Simulation summary

compound  space group  system  functional  remark  result
3C-carborundum  F-43m  W-on-Si substitution, charge state +2, free-carrier scattering neglected, defect concentration 1 × 10²⁰ cm⁻³  PBEsol (partly with r2SCAN force constants) + T-matrix and Boltzmann transport  the same calculation in r2SCAN missed its lab check on dopants that give free carriers; from a small supercell, whose images affect the defect strongly  lattice thermal conductivity at 300 K with defect scattering from the mass difference only 165 W/m·K
β-trisilicon tetranitride  P6₃/m  In-on-Si substitution, defect charge -3, off-center In resembling an interstitial next to a vacancy, scattering by free carriers excluded, 1e20 defects per cm³, mean over crystal directions  HSE06 (partly with r2SCAN force constants) + T-matrix and Boltzmann transport  the same calculation in r2SCAN missed its lab check on dopants that give free carriers; the defect's scattering is probably a little low; this method makes the pure crystal's conductivity far too high  phonon thermal conductivity at 300 K with defect-induced force-constant changes but no mass difference 86.4 W/m·K
carbon (C)  Fd-3m  O interstitial, neutral charge state, defect density 1×10²⁰ cm⁻³  PBEsol (partly with r2SCAN force constants) + T-matrix and Boltzmann transport  the same calculation in r2SCAN missed its lab check; from a small supercell, whose images affect the defect strongly  κL (300 K, massless defect, IFC perturbation only) 985 W/m·K
IGZO (ZnInGaO₄)  R3m  Se-on-O substitution, ordered cell, site: O, coordination: 1 Ga + 3 Zn, charge: 0, defect conc.: 1E+20 cm-3, directional avg.  HSE06 (partly with r2SCAN force constants) + T-matrix and Boltzmann transport  the same calculation in r2SCAN missed its lab check; the real, disordered material conducts heat much less well  κph at 300 K for a 20 nm phonon-boundary scattering length 4.97 W/m·K; κph at 300 K for a 100 nm phonon-boundary scattering length 8.09 W/m·K; κph at 300 K for a 1000 nm phonon-boundary scattering length 13.2 W/m·K
wurtzite GaN  P63mc  Mo on Ga's site, charge +3, no free-carrier scattering, 1e20 defects/cm³, averaged over directions  HSE06 (partly with r2SCAN force constants) + T-matrix and Boltzmann transport  the same calculation in r2SCAN missed its lab check on dopants that give free carriers; the defect's scattering is probably a little low; from a small supercell, whose images affect the defect strongly  κph at 300 K for a 20 nm phonon-boundary scattering length 14.8 W/m·K; κph at 300 K for a 100 nm phonon-boundary scattering length 30.6 W/m·K; κph at 300 K for a 1000 nm phonon-boundary scattering length 62.6 W/m·K
c-boron monoarsenide  -  P-on-B substitution, 1 × 10²⁰ cm⁻³ defects in the +1 charge state, 1 unpaired electron each, excluding scattering by free carriers  HSE06 (partly with r2SCAN force constants) + T-matrix and Boltzmann transport  the same calculation in r2SCAN missed its lab check on dopants that give free carriers; leaves out scattering by the defect's spin or reorientation; rough, as its electronic state depends on the k-points  κph at 300 K for a 20 nm phonon-boundary scattering length 18.3 W/m·K; κph at 300 K for a 100 nm phonon-boundary scattering length 45.0 W/m·K; κph at 300 K for a 1000 nm phonon-boundary scattering length 76.5 W/m·K
zinc-blende Ge₀.₅Si₀.₅  -  Li interstitial, ordered model, q = +1, n_def = 1×10²⁰ cm⁻³, without phonon-carrier scattering  r2SCAN + T-matrix and Boltzmann transport  this method missed its lab check on dopants that give free carriers; the real, disordered material conducts heat much less well  κph at 300 K for a 20 nm phonon-boundary scattering length 9.26 W/m·K; κph at 300 K for a 100 nm phonon-boundary scattering length 24.0 W/m·K; κph at 300 K for a 1000 nm phonon-boundary scattering length 57.9 W/m·K
monoclinic gallia  -  H interstitial, 1 × 10²⁰ defects per cm³ in the +1 charge state, phonon-carrier scattering not included, axes chosen so that b < c < a  r2SCAN + T-matrix and Boltzmann transport  this method missed its lab check on dopants that give free carriers; the defect's scattering is probably a little low  lattice thermal conductivity along the a axis at 300 K 13.6 W/m·K; lattice contribution to the thermal conductivity along [010] at 300 K 21.6 W/m·K; κ_lat normal to the ab plane at 300 K 17.4 W/m·K
ZB gallium(III) arsenide  -  H interstitial, charge state -1, free-carrier scattering neglected, defect concentration 1 × 10²⁰ cm⁻³  r2SCAN + T-matrix and Boltzmann transport  this method missed its lab check on dopants that give free carriers; the defect's scattering is probably a little low  κL (300 K, massless defect, IFC perturbation only) 23.7 W/m·K
wurtzite AlN  P63mc  Ta on Al's site, neutral, 2 unpaired electrons, 1e20 defects/cm³, averaged over directions  PBEsol (partly with r2SCAN force constants) + T-matrix and Boltzmann transport  the same calculation in r2SCAN missed its lab check; leaves out scattering by the defect's spin or reorientation  κph at 300 K for a 20 nm phonon-boundary scattering length 26.5 W/m·K; κph at 300 K for a 100 nm phonon-boundary scattering length 49.9 W/m·K; κph at 300 K for a 1000 nm phonon-boundary scattering length 69.5 W/m·K
α-aluminium oxide  R-3c  Cu-on-Al substitution, defect conc. 1E20/cm³, zero charge, 2 unpaired e⁻, directional avg.  HSE06 (partly with r2SCAN force constants) + T-matrix and Boltzmann transport  the same calculation in r2SCAN missed its lab check; leaves out scattering by the defect's spin or reorientation  lattice thermal conductivity at 300 K with defect scattering from the mass difference only 33.5 W/m·K; phonon thermal conductivity at 300 K with defect-induced force-constant changes but no mass difference 36.5 W/m·K
cubic indium sesquioxide  -  As interstitial, charge state +3, free-carrier scattering neglected, defect concentration 1 × 10²⁰ cm⁻³  r2SCAN + T-matrix and Boltzmann transport  this method missed its lab check on dopants that give free carriers; the defect's scattering is probably a little low; rough, as an atom is too loosely held to be harmonic  κph at 300 K for a 20 nm phonon-boundary scattering length 2.76 W/m·K; κph at 300 K for a 100 nm phonon-boundary scattering length 3.49 W/m·K; κph at 300 K for a 1000 nm phonon-boundary scattering length 4.15 W/m·K
zinc-blende indium(III) phosphide  F-43m  Cu interstitial, charge state +1, free-carrier scattering neglected, defect concentration 1 × 10²⁰ cm⁻³  PBEsol (partly with r2SCAN force constants) + T-matrix and Boltzmann transport  the same calculation in r2SCAN missed its lab check on dopants that give free carriers; the defect's scattering is probably a little low; rough, as an atom is too loosely held to be harmonic  κL (300 K, massless defect, IFC perturbation only) 22.4 W/m·K
zinc-blende aluminium arsenide  -  -  r2SCAN + Boltzmann transport (3- and 4-phonon scattering)  only informally compared with measurements  lattice thermal conductivity κ_pure at 300 K (no phonon-isotope scattering) 101 W/m·K
magnesia (MgO)  Fm-3m  Rh-on-Mg substitution, charge state +1, free-carrier scattering neglected, defect concentration 1 × 10²⁰ cm⁻³  PBEsol (partly with r2SCAN force constants) + T-matrix and Boltzmann transport  the same calculation in r2SCAN missed its lab check on dopants that give free carriers; the defect's scattering is probably a little low  κph at 300 K for a 20 nm phonon-boundary scattering length 17.2 W/m·K; κph at 300 K for a 100 nm phonon-boundary scattering length 26.3 W/m·K; κph at 300 K for a 1000 nm phonon-boundary scattering length 34.2 W/m·K
zinc-blende boron monophosphide  F-43m  Ga-on-B substitution, neutral charge state  r2SCAN + T-matrix and Boltzmann transport  this method missed its lab check  κ_lat(300 K) at a defect concentration of 1×10¹⁷ cm⁻³ 468 W/m·K; phononic thermal conductivity at 300 K with 1 × 10¹⁸ defects per cubic centimeter 436 W/m·K; lattice thermal conductivity at 300 K for a defect concentration of 1 × 10¹⁹ cm⁻³ 329 W/m·K; κL at 300 K with 1 × 10²⁰ defects/cm³ 166 W/m·K; phononic thermal conductivity at 300 K with 1 × 10²¹ defects per cubic centimetre 57.2 W/m·K